Calculations on Cd5MgS3Se3 (P3m1) with DFT-PBEsol yield a me* of 0.11 m_e. Calculations on Rn (Fm-3m) with MGGAC yield a me* of 0.34 m_e.